Simulation summary

| crystal | space group | case | functional | remark | isotropic hyperfine coupling constant of ¹⁷⁷Hf [MHz] | ¹⁷⁷Hf dipolar HFC A_dip (A∥ = A_iso + 2A_dip) [MHz] |
|---|---|---|---|---|---|---|
| monoclinic hafnium(IV) oxide | P2₁/c | oxygen divacancy (VO–VO), charge +1, spin 1/2, on the O site with 4 Hf at a mean 2.20 Å and the O site with 3 Hf at a mean 2.08 Å, about C1 symmetry, nucleus: Hf with 6 O at 2.03 to 2.23 Å, 5.19 Å from the atom with the most spin | HSE06 | hardly checked against measurements for such a metal; the orbital term is left out, and may be large; the isotropic part lacks core polarization | 12.3 | 1.77 |